DFT results

Ge, Mg<sub>i</sub>, in the q = +2 charge state
functional: PBEsol
d_Mg–Ge (4 nearest Ge): 2.62 Å
magnesium–germanium separation for the 5th to 10th closest neighbouring germanium atoms: 2.90 Å